Simulation summary

Task: estimate the HSE result for Ti₃CoIr₂Al₆ [Cmmm, #65].
Answer: calculated band gap 0.00 eV

Task: estimate the HSE result for Ag₂CdSiSe₄ [Pmn2₁, #31].
Answer: highest zone-centre vibration of the computed cell 430.6 cm⁻¹

Q: What does HSE give for Ba2LaTaO6 [R-3] (+1.2% biaxial strain in the (10-10) plane) (remark: without LO-TO splitting)?
A: The highest zone-center phonon frequency is 785 cm⁻¹.

Task: estimate the GGA-PBEsol result for Cu3Au-type ZrPt₃.
Answer: resistivity at 300 K 10.3 μΩ cm

Task: estimate the GGA-PBEsol result for Cu₃SbTe₄ [I4̄2m, #121].
Answer: elastic constant C33 73.29 GPa, elastic constant C44 24.96 GPa, Poisson's ratio (Hill average) 0.355, longitudinal speed of sound in a polycrystal 3.617 km/s, transverse speed of sound in a polycrystal 1.715 km/s and elastic Debye temperature 191.1 K

Task: estimate the GAM result for Ag₃In [P6̄m2, #187] (remark: doubtful).
Answer: mean Fermi velocity 11.00 10⁵ m/s

Task: estimate the GGA-PBEsol result for CdZnSn [P6₃mc, #186].
Answer: bulk modulus 56 GPa

Task: estimate the GGA-PBEsol result for SnPb₃S₃Se [Pmmm, #47].
Answer: formation energy -0.52 eV per atom

Q: What does r²SCAN give for MgIn₂SiO₆ [R3̄, #148]?
A: The hole mass (harmonic mean over directions) is 2.051 m_e and the highest zone-centre vibration of the computed cell is 743.1 cm⁻¹.

Q: What does r²SCAN give for HfSn₅Se₁₂ [C2, #5]?
A: The mean electronic relative permittivity is 5.500 and the long-wavelength refractive index (mean over directions) is 2.345.

Task: estimate the GFN1-xTB (tight binding) result for Pb3CdTe4 [Pmmm].
Answer: lowest optical phonon at the zone centre (negative if imaginary) 26.65 cm⁻¹

Task: estimate the HSE result for GeSi5C2 [Amm2] (at 3 GPa).
Answer: density of states within about 0.2 eV of the Fermi level 0.045 states/eV per atom

Task: estimate the GGA-PBEsol result for Mg2Zn3S2Te3 [R3m].
Answer: lowest optical phonon at the zone centre (negative if imaginary) 24.24 cm⁻¹

Q: What does r2SCAN-L give for Mg₂CdSc₆In₃ [C2/m, #12]?
A: The density of states within about 0.4 eV of the Fermi level is 0.866 states/eV per atom.

Task: estimate the HSE result for La₂CoSn [R3m, #160].
Answer: formation energy -0.17 eV per atom

Q: What does r²SCAN give for B₃GaAs₄ [P3m1, #156]?
A: The formation energy is -0.01 eV per atom.

Q: What does GGA-PBEsol give for VMoP₂ [Pmc2₁, #26] (SL with (m, n) = (2, 2))?
A: The elastic Debye temperature is 639.8 K.

Q: What does GGA-PBEsol give for Na₄Mg₂Zn₂SbAs₃ [Fmm2, #42]?
A: The highest zone-centre vibration of the computed cell is 274.2 cm⁻¹.

Q: What does r²SCAN give for FePd2Pt [Fmmm]?
A: The net magnetic moment is 1.06 μB per atom.

Task: estimate the HSEsol+SOC result for Sc₃Zn₂Ga [P3̄m1, #164] (-0.8% equibiaxial strain in (0001)).
Answer: calculated band gap 0.00 eV

Q: What does LDA give for H₃SBr [R3m, #160]?
A: The calculated band gap is 4.22 eV.

Q: What does GGA-PBEsol give for AgCu2AsTe4 [I-42m]?
A: The volume is 27.2 Å³ per atom.

Task: estimate the r²SCAN result for YAu₂Ga₃ [P6/mmm, #191].
Answer: density of states within about 0.2 eV of the Fermi level 0.277 states/eV per atom, Drude plasma energy (mean over directions) 6.172 eV, Drude plasma energy (in the basal plane) 6.111 eV, Drude plasma energy (along c) 6.291 eV, resistivity times mean free path, ρλ (mean over directions) 13.41 10⁻¹⁶ Ω m² and resistivity times mean free path, ρλ (in the basal plane) 13.23 10⁻¹⁶ Ω m²

Task: estimate the r²SCAN result for Na2LaInTe4 [P2/m].
Answer: density 5.118 g/cm³, mean distance to the nearest neighbour 3.131 Å, lattice constant a 7.806 Å, lattice constant b 4.451 Å, lattice constant c 7.997 Å and β of the conventional cell 109.0 °